DFT results

CsYZnTe3 (Cmcm) was studied in hybrid DFT (HSE06), where its phonon thermal conductivity in the direction of highest conductivity at 300 K from HSE06 Boltzmann transport calculations equals 1.36 W/(m K).

Y2Au (Pnma) was studied in r2SCAN, for the best-conducting or the mean polarisation (remark: above a zero of ε1 at 0.69 eV that is too damped to count), where its energy of the lowest-lying plasmon mode for the most conducting or the mean polarization equals 12.56 eV.